First-principles data

Within GGA-PBEsol, a neutral O vacancy (site 6 of 6) in Ti3VO6 (space group Pm) (30-atom cell, from the pure elements) is found to have a defect formation energy of 5.77 eV.

Within r²SCAN-L, Br substituting for S (site 7 of 8) in HfNbSn2S8 (space group P3m1) (1 in 24) (remark: doubtful: it includes the strain energy of another functional's geometry) is found to have a substitution energy E$_{sub}$ of 0.31 eV.

N substituting for C in RbC2O2 (space group P-1) (1 in 12) was studied in HSE (remark: doubtful: it includes the strain energy of another functional's geometry), where its substitution energy E$_{sub}$ equals 2.04 eV.

Within r²SCAN, Mn substituting for Sn in AgCu2SnSe4 (space group I-42m) (1 in 4) is found to have a lattice parameter along the a axis of 5.766 Å, a length of lattice vector c of 11.31 Å, an average distance from the impurity site to the 4 nearest atoms of 2.438 Å and a relative change in volume per atom of -1.633 %.

Within SevenNet-l3i5 (machine-learned potential), H$_{2}$PbAlO$_{2}$F$_{3}$ (space group P-1, no. 2) is found to have a ΔH$_{f}$ of -2.27 eV atom⁻¹.

Iron substituting for aluminum (site 1 of 3) in In$_{3}$Al$_{3}$NP$_{5}$ (space group P3m1, no. 156) (1/9 substitution) was studied in optB88-vdW (remark: doubtful: it includes the strain energy of another functional's geometry), where its substitution energy E$_{sub}$ equals 2.53 eV.

The (100) facet of SrLa$_{5}$Au$_{6}$ (space group Cmmm, no. 65) (film thickness 7.9 Å) was studied in r²SCAN+SOC, where its WF equals 2.79 eV.

A neutral germanium-site vacancy (4-fold site) in Zr$_{2}$Ge$_{3}$SiN$_{8}$ (space group Imm2, no. 44) (28-atom supercell, referenced to the pure elements) was studied in GGA-PBEsol (remark: doubtful: the cell, or its vacuum, may be too small for this result), where its defect formation energy equals 6.46 eV.

A neutral iron-site vacancy (next to 4 Al and 10 Fe) in Fe$_{7}$Al$_{2}$ (space group P-3m1, no. 164) (36-atom simulation cell) was studied in r²SCAN, where its DOS near E$_{F}$ (about ±0.4 eV) equals 0.571 states/eV per atom, its spin polarisation in the vicinity of the Fermi level equals -38.40 %, its net μ$_{spin}$ per cell equals 64.52 μB and its largest on-site spin moment equals 2.632 μB.

Within r²SCAN, nickel substituting for lead in galena (PbS) (space group Fm-3m, no. 225) (1/16 substitution) is found to have a net μ$_{spin}$ per cell of 2 μB and a largest on-site spin moment of 1.395 μB.

Within r²SCAN+SOC, Ag$_{8}$Al$_{3}$ (space group C2/m, no. 12) is found to have a DOS near E$_{F}$ (about ±0.4 eV) of 0.255 states/eV per atom.

Within r²SCAN+SOC, the (11-20) facet of HfTaB$_{4}$ (space group P6/mmm, no. 191) (film thickness 6.2 Å) is found to have a DOS near E$_{F}$ (about ±0.2 eV) of 0.270 states/eV per atom.

Within MACE-MPA-0 (machine-learned potential), a neutral W vacancy (site 1 of 3) in TaNb4W5 (space group P4/mmm) (40-atom cell, from the pure elements) is found to have a defect formation energy of 2.66 eV.

Within TM, an isolated sheet of PdSnSe$_{4}$ (space group P2/m, no. 10) (1 ML) is found to have an ionization potential of 5.71 eV.

Within r²SCAN, Sc$_{3}$CoIn (space group P6$_{3}$/mmc, no. 194) is found to have a ΔH$_{f}$ of -0.34 eV atom⁻¹.

Within GGA-PBEsol, RbSrSb (space group P4/nmm, no. 129) (remark: without LO-TO splitting) is found to have a highest phonon wavenumber at q = 0 (without LO–TO splitting) of 139 1/cm.